Task: estimate the PBEsol result for RuPt7 [Fm-3m].
Answer: theoretical band gap 0.00 eV

Task: estimate the TASK result for In₄GaAl₃P₈ [I4̄m2, no. 119].
Answer: hole mass (harmonic mean over directions) 0.295 m_e

Task: estimate the HSE06 result for LaCuPdAu [Pmmm].
Answer: density of states within about 0.2 eV of the Fermi level 0.442 states/eV per atom and mean Fermi velocity 5.361 10⁵ m/s

Q: What does GFN1-xTB (tight binding) give for ordered In₀.₂Ga₀.₈As [I4̄m2, no. 119]?
A: The volume is 24.3 Å³/atom.